First-principles data

crystal, space group, system, functional, frequency of the most intense IR-active phonon from 50 to 80 cm⁻¹ [cm-1], IR intensity of the strongest mode between 50 and 80 cm⁻¹ [km/mol per formula unit], integrated infrared intensity per unit volume over the 50–80 cm⁻¹ region [km/mol per Å³], IR intensity ratio I_max(50–80 cm⁻¹)/I_total(full spectrum) [%], maximum phonon frequency ω_max at the Gamma point (no NAC) [cm-1]
K2SbO2(PO4), Pnma, window: 50 80, r²SCAN, 60, 27, 0.19, 1, 1212